Calculated properties

α-quartz SiO2, aluminum-on-silicon substitution neighboring an aluminum-on-silicon substitution, charge -1, spin 1/2, about C1 symmetry, nucleus: Si with 4 O at 1.58 to 1.62 Å, 3.92 Å from the atom with the most spin; r2SCAN on HSE06 geometries (remark: the isotropic part lacks core polarization); Si-29 contact hyperfine constant 2.59 MHz; ²⁹Si anisotropic HFCC A_aniso (A∥ = A_iso + 2A_aniso) -0.46 MHz
Si-I, platinum interstitial, charge +1, spin 1/2, about C2h symmetry, nucleus: Si with 4 Si at 2.35 to 2.37 Å, 3.75 Å from the atom with the most spin, mean of 4 alike; PBEsol on HSE06 geometries (remark: probably depends on the cell's size; the isotropic part lacks core polarization); Si-29 contact hyperfine constant -4.91 MHz; ²⁹Si anisotropic HFCC A_aniso (A∥ = A_iso + 2A_aniso) -1.43 MHz
beta-Si3N4, native nitrogen interstitial, charge 0, spin 1/2, about Cs symmetry, nucleus: Si with 4 N at 1.68 to 1.71 Å, 1.68 Å from the atom with the most spin; r2SCAN on HSE06 geometries (remark: the isotropic part lacks core polarization); Si-29 contact hyperfine constant 18.5 MHz; ²⁹Si anisotropic HFCC A_aniso (A∥ = A_iso + 2A_aniso) -1.16 MHz
4H-SiC in P63mc, O on C's site next to a vacancy of Si, 4H polytype, charge +1, spin 3/2, on the hexagonal site of C and the quasi-cubic site of Si, about Cs symmetry, nucleus: Si with 4 C at 1.83 to 1.89 Å, 1.83 Å from the atom with the most spin, mean of 2 alike; PBEsol on HSE06 geometries (remark: a state with opposed spins is lower; not HSE06's ground state; the isotropic part lacks core polarization); Si-29 contact hyperfine constant 8.63 MHz; ²⁹Si anisotropic HFCC A_aniso (A∥ = A_iso + 2A_aniso) 0.09 MHz